r²SCAN+rVV10 gives Fd-3m SrPd2(111) on R-3m Bi2Te2Se(0001) a minimum interfacial distance of 2.49 Å and an interface dipole of -1.32 eV.

r²SCAN+rVV10 gives the ZrO2 (111) (baddeleyite type)/Ir (111) interface an interfacial spacing d of 1.87 Å.

r²SCAN with HSE06 band edges predicts that Os3Ni on top of a-Al2O3 (remark: a learned potential made the glass; doubtful) has a ΦBp of 3.88 eV.

r²SCAN+rVV10 gives cubic GaP (110) with a hexagonal Li3As (0001) overlayer an interface separation energy of 0.627 J m-2, a minimum interfacial distance of 2.31 Å and an interface dipole of -1.86 eV.

r2SCAN meta-GGA gives Sr3In2Ge [Cmcm, no. 63] a B0 of 33 GPa.

a dielectric-dependent hybrid + spin-orbit coupling predicts that the interface of Ba0.5Sr0.5Zr0.5Sn0.5O3 with Pb0.5Sr0.5SnO3 (substrate: Ba0.5Sr0.5Zr0.5Sn0.5O3(001)) (remark: this method failed a lab check: barrier for electrons) has a barrier height for electrons going from the first layer to the second layer of -2.50 eV.

r2SCAN meta-GGA gives Na2Sr6Ni [Fm-3m, no. 225] a modulus of rigidity of 7 GPa and a Young modulus of 18 GPa.

r²SCAN+rVV10 with HSE06 band edges gives a zinc-blende AlSb (110)/orthorhombic CaTiO3 (001) heterostructure, fit 2 a barrier height for holes going from the film to the substrate of 3.62 eV and a barrier height for electrons going from the substrate to the film of 1.25 eV.

r²SCAN+rVV10 with HSE06 band edges predicts that a monoclinic VS4 (11-1)/orthorhombic MoO3 (100) heterostructure has a barrier height for holes going from the film to the substrate of 2.38 eV and a barrier height for electrons going from the substrate to the film of 0.736 eV.

r²SCAN+rVV10 predicts that zinc-blende AlSb (110) with a tetragonal Cu2HgGeS4 (110) overlayer has an interface separation energy of 1.13 J m-2, a minimum interfacial distance of 2.26 Å and an interface dipole of 0.981 eV.

r²SCAN+rVV10 with HSE06 band edges predicts that Fd-3m YPt2(110) on Cmc21 Zn2PN3(100) (remark: this method failed a lab check: a barrier's change between two metals on one substrate) has a ΦBn of 2.29 eV and a ΦBp of 1.92 eV.

r²SCAN+rVV10 gives cubic AgBr (100) with a trigonal Pr2O3 (0001) overlayer, fit 3 an interface separation energy of 0.632 J m-2, a minimum interfacial distance of 2.32 Å and an interface dipole of -0.715 eV.

r²SCAN+rVV10 with HSE06 band edges gives a rhombohedral MnTiO3 (0001)/rhombohedral CaCO3 (0001) heterostructure a barrier height for holes going from the film to the substrate of 3.37 eV and a barrier height for electrons going from the substrate to the film of -0.410 eV.

r²SCAN+rVV10 with HSE06 band edges predicts that the A15 Nb3Au (100)/cubic CsHgF3 (100) contact (remark: this method failed a lab check: a barrier's change between two metals on one substrate) has a ΦBn of -0.225 eV and a ΦBp of 2.56 eV.

r²SCAN+rVV10 predicts that Fm-3m NiSi2(111) on Ia-3 Sc2O3(110) (remark: this method failed a lab check: work of separation) has an interface separation energy of 1.28 J m-2.

r²SCAN+rVV10 gives cubic LaPd3 (110) with a monoclinic Co2Al9 (001) overlayer an interface separation energy of 3.57 J m-2, a minimum interfacial distance of 2.44 Å and a work function difference (film minus the substrate) of 0.228 eV.

r²SCAN+rVV10 predicts that B2 TiRe (111) with a fcc Au (111) overlayer has an interface separation energy of 3.62 J m-2, a minimum interfacial distance of 2.69 Å and a work function difference (film minus the substrate) of 0.905 eV.

r²SCAN+rVV10 predicts that I41/amd HfSiO4(100) on Fd-3m Si(111) has a minimum interfacial distance of 1.81 Å.

r2SCAN meta-GGA gives AlOF [Pnma] a calculated density of 3.33 g/cm^3, an energy relative to competing phases of 35 meV atom⁻¹ and a cohesion energy of 5.96 eV per atom.

r²SCAN+rVV10 with HSE06 band edges gives the ZrO2 (100) (polar orthorhombic hafnia type)/Pt (111) interface a ΦBn of 2.03 eV.

r²SCAN+rVV10 with HSE06 band edges predicts that a trigonal BaMg2P2 (0001)/tetragonal KGa3 (110) heterostructure has a barrier height for holes going from the film to the substrate of -0.998 eV and a barrier height for electrons going from the substrate to the film of 0.239 eV.

r²SCAN+rVV10 gives M'-GdTaO4 (010) with a bcc Nb (110) overlayer (remark: this method failed a lab check: work of separation) an interface separation energy of 1.69 J m-2.

r²SCAN+rVV10 predicts that rhombohedral HgIn (01-12) with a cubic ZrB12 (100) overlayer has an interface separation energy of 1.72 J m-2, a minimum interfacial distance of 2.32 Å and a work function difference (film minus the substrate) of 0.779 eV.

r²SCAN+rVV10 predicts that cubic RuAl (100) with a fcc Al (100) overlayer, fit 2 has an interface separation energy of 6.06 J m-2, a minimum interfacial distance of 2.43 Å and a work function difference (film minus the substrate) of -0.184 eV.

r²SCAN with hybrid band edges predicts that the a-Y2Zr2O7/4H-SiC interface (remark: a learned potential made the glass; this method failed a lab check: barrier for electrons) has a CBO (insulator minus the semiconductor) of 0.149 eV.

a dielectric-dependent hybrid + spin-orbit coupling predicts that β-Ga2O3/β-Al1.5In0.5O3 on β-Ga2O3(−201) has a barrier height for electrons going from the first layer to the second layer of 1.01 eV, a calculated energy gap of the first layer of 5.05 eV and a calculated energy gap of the second layer of 6.11 eV.

r²SCAN+rVV10 predicts that orthorhombic PbBi2S4 (001) with a cubic Mg2Sn (110) overlayer, fit 3 has an interface separation energy of 0.937 J m-2, a minimum interfacial distance of 2.40 Å and an interface dipole of -0.393 eV.

r²SCAN+rVV10 gives CaC2O4 [Pmna] an atomic volume of 15.4 A^3/atom.

r²SCAN+rVV10 gives cubic Ar (100) with an orthorhombic ZnSiN2 (100) overlayer, fit 3 an interface separation energy of 0.165 J m-2, a minimum interfacial distance of 3.19 Å and an interface dipole of 0.362 eV.

r²SCAN with HSE06 band edges gives K on Cd2SeTe(110) (remark: this method failed a lab check: a barrier's change between two contacts on one III–V crystal; this method failed a lab check: a barrier's change between two nitrides or other such compounds on Si or Ge) a ΦBn of -0.0537 eV and a ΦBp of 1.15 eV.

r²SCAN+rVV10 predicts that tetragonal CuAlSe2 (110) with a hexagonal WB2 (0001) overlayer has a minimum interfacial distance of 2.52 Å and an interface dipole of 0.725 eV.

r²SCAN+rVV10 predicts that tetragonal KInTe2 (110) with a tetragonal Sn (110) overlayer, fit 2 (remark: this method failed a lab check: work of separation) has an interface separation energy of 0.258 J m-2.